Calculated properties

We ran PBEsol+DMFT on O substituting for N (site 3 of 3) in Ti4Nb2CN5 (C2/m) (1 in 15) and found that its largest lasting moment of a d shell in the paramagnet is 0.107 μB and its largest instantaneous moment of a d shell is 1.617 μB.
We ran PBEsol on the (10-10) surface of NbCo (P63/mmc) (8.6 Å film) and found that its work function is 4.43 eV.
When a sulfur substitutional on tellurium in Sn3Te (P4/mmm) (1-in-8 replacement) is calculated with r²SCAN, the lattice constant a is 4.379 Å, the lattice constant c is 6.216 Å, the mean distance from the doped site to its 6 nearest neighbours is 3.006 Å and the change in volume per atom is -0.681 %.
When Sr2ZnSb2 (Ibam) is calculated with HSE06, the calculated widest gap near the Fermi level is 0.469 eV and the calculated gap between filled and empty levels is 0.469 eV.